Computed values

Formula	Space group	Case	Method	Calculated band gap [eV]
ordered InGaSn₀.₅Ge₀.₅Se₃	Amm2	+2.25% equibiaxial strain in (001)	DFT-HSE06	0.00